Relaxed structures from a DFT study of the etch step *Hf + *OH + HF(g) → *Hf-F + H2O(g) (HF turning OH into H2O) on hydroxylated monoclinic HfO2(-111), with 2.3 terminal OH and 2.3 bridging OH per nm²

They can include metastable forms and reference structures, such as a clean host or a free molecule. Learned potentials proposed many of the starting structures, and made any amorphous part.

A slab (FH11Hf36O77), relaxed in r2SCAN+rVV10 with the first 45 atoms held:
125
Lattice="11.8704 0 0 -4.9449 11.0328 0 0 0 25" pbc="T T F"
H 5.751 0.775 6.004
H 0.148 4.439 6
H 6.411 8.122 6.001
O 6.536 0.742 6.556
O 0.933 4.409 6.553
O 7.196 8.091 6.554
H 7.313 2.317 6.789
H 1.708 5.995 6.787
H -3.897 9.674 6.787
O 7.827 3.063 7.194
O 2.221 6.74 7.193
O -3.384 10.418 7.194
O 10.59 0.437 7.717
O 4.985 4.115 7.717
O -0.62 7.793 7.717
O 4.18 0.523 7.891
O -1.425 4.201 7.891
O 4.84 7.878 7.891
O 1.743 1.992 8.309
Hf 9.5 2.307 8.263
O 8.008 5.67 8.308
Hf 3.895 5.984 8.263
O 2.403 9.348 8.307
Hf -1.71 9.662 8.263
Hf 6.26 0.164 8.485
O 8.253 0.694 8.528
Hf 3.756 2.563 8.468
Hf 0.655 3.841 8.484
O 2.648 4.372 8.528
Hf -1.849 6.241 8.467
Hf 6.92 7.519 8.484
O -2.957 8.05 8.527
Hf 4.416 9.918 8.467
Hf 0.508 0.409 8.787
Hf 6.774 4.087 8.787
Hf 1.168 7.764 8.787
O 5.817 2.115 9.188
O 0.213 5.793 9.187
O 6.478 9.47 9.187
O -0.555 2.245 9.378
O 5.71 5.923 9.378
O 0.105 9.6 9.378
O 8.502 3.201 9.729
O 2.897 6.879 9.728
O -2.708 10.556 9.728
O 3.698 2.767 10.435
O -1.907 6.445 10.436
O 4.359 10.118 10.435
O 6.613 0.147 10.786
O 1.007 3.826 10.787
O 7.275 7.505 10.791
O 0.206 0.298 10.939
O 6.471 3.977 10.939
O 0.864 7.654 10.939
Hf 5.491 1.978 11.297
Hf -0.115 5.655 11.298
Hf 6.151 9.333 11.298
Hf -0.267 2.276 11.547
Hf 5.998 5.953 11.548
Hf 0.393 9.632 11.547
O 4.224 0.414 11.615
O -1.38 4.09 11.62
O 4.887 7.768 11.624
O 9.625 1.68 11.673
O 4.021 5.36 11.677
O -1.586 9.037 11.681
Hf 8.512 3.492 11.751
Hf 2.906 7.172 11.752
Hf -2.697 10.854 11.751
Hf 8.36 0.118 11.986
Hf 2.755 3.796 11.987
Hf -2.848 7.471 11.99
O 1.77 1.796 12.355
O 8.037 5.469 12.356
O 2.431 9.147 12.356
O 7.237 1.949 12.502
O 1.632 5.629 12.503
O -3.971 9.307 12.515
O 4.551 3.008 12.847
O 5.213 10.369 12.845
O -1.059 6.682 12.851
O -0.281 2.529 13.579
O 5.986 6.201 13.581
O 0.389 9.901 13.575
O 8.802 3.519 13.922
O 3.198 7.202 13.923
O -2.412 10.889 13.921
O 2.424 3.657 14.084
O -3.193 7.327 14.092
O 3.086 11.012 14.083
Hf 1.47 1.682 14.516
Hf 7.74 5.347 14.508
Hf 2.128 9.036 14.514
O 5.595 1.39 14.739
O -0.01 5.064 14.74
O 6.25 8.741 14.722
Hf 7.589 1.922 14.81
Hf 4.494 3.211 14.812
Hf 1.983 5.602 14.809
Hf -1.115 6.888 14.817
Hf -3.615 9.286 14.786
Hf 5.154 10.564 14.81
O 0.244 0.087 15.012
Hf -1.258 3.464 15.04
O 6.508 3.769 15.009
Hf 5.003 7.147 15.03
O 0.902 7.448 15.002
Hf -0.6 10.82 15.039
O 9.664 1.564 15.405
O 4.059 5.245 15.404
O -1.546 8.917 15.352
O 3.264 1.664 15.573
O -2.344 5.333 15.573
O 3.923 9.019 15.574
O 0.418 2.711 16.101
O 6.682 6.382 16.107
O 1.075 10.065 16.098
H 0.932 3.46 16.506
H 7.201 7.081 16.547
H 1.588 10.812 16.507
O 7.302 1.331 16.732
O 1.697 5.009 16.731
F -3.865 8.775 16.676
H 8.08 1.295 17.294
H 2.475 4.975 17.293
